| Crystal | Symmetry | Theory | net magnetic moment μ [μB per atom] |
|---|---|---|---|
| pyrochlore-type tungsten trioxide | - | r2SCAN+U | 0.00 |
| Zn2SnSiN4 | Pc | r2SCAN+rVV10 | 0.00 |
| Zr<sub>5</sub>Si<sub>2</sub>P<sub>2</sub> | Cmce | r2SCAN | 0.00 |
| LaBO3 | C2/c | HSEsol | 0.00 |